Simulation summary

According to r2SCAN+rVV10, C<sub>14</sub>H<sub>16</sub>CuN<sub>8</sub>O<sub>10</sub> in P-1, no. 2 has a mean Bader effective charge Q<sub>B</sub> of Cu of 1.22 e, a mean Bader effective charge Q<sub>B</sub> of C of 0.79 e, a mean Bader effective charge Q<sub>B</sub> of O of -1.24 e, a mean Bader effective charge Q<sub>B</sub> of N of -0.83 e and a mean Bader effective charge Q<sub>B</sub> of H of 0.42 e. According to r2SCAN, Sc<sub>6</sub>As<sub>3</sub>TeS<sub>2</sub> in C2/m, no. 12 has a volume of 20 Å³ per atom. According to r2SCAN, Sr4AgZn3 in Pmm2 has a width of the photon-energy range with hyperbolic dispersion of 0.00 eV and an average interband ε₂ between 800 and 2500 nm of 32. At the r2SCAN+rVV10 level, TeS<sub>7</sub>Cl<sub>2</sub> in Pnma, no. 62 shows an effective mass of electrons of 2.40 mₑ. At the r2SCAN level, the Rh-Cu-Zn compound Rh<sub>5</sub>CuZn<sub>6</sub> in Immm, no. 71 shows a Fermi-level DOS projected onto Rh 4d orbitals (per eV per Rh atom) of 0.65, a Fermi-level DOS projected onto Cu 3d orbitals (per eV per Cu atom) of 0.097 and a Fermi-level DOS projected onto Zn 3d orbitals (per eV per Zn atom) of 0.017. At the r2SCAN shifted to the HSE06 gap with spin–orbit coupling level, Ba<sub>5</sub>Bi<sub>2</sub>OS in P4/mmm, no. 123 shows a calculated offset of the absorption onset above the band gap of 0.11 eV, an energy at which direct absorption first reaches 10 per micrometre of 1.67 eV, a direct-transition absorption coefficient α(589 nm) of 20 per μm and an ideal solar cell efficiency for a 0.5 μm thick absorber with direct absorption only of 13.5 %. According to r2SCAN+U shifted to the HSE06 gap, the lead actinium iron oxide Pb<sub>2</sub>AcFeO<sub>6</sub> in R3, no. 146 has an ordinary-ray index of refraction at a wavelength of 589 nm of 2.53 and a refractive index n in the crystallographic c direction at λ = 589 nm of 2.52. According to r2SCAN+U, elpasolite-type (NH<sub>4</sub>)<sub>2</sub>NaCrF<sub>6</sub> has a shear modulus G of 18.6 GPa, a Young's modulus E of 49.1 GPa, a Poisson's ratio (μ) of 0.32, a density of 2.46 g/cm³, an inverse volume compressibility of 44.7 GPa and a universal anisotropy factor A<sub>U</sub> of 0.01.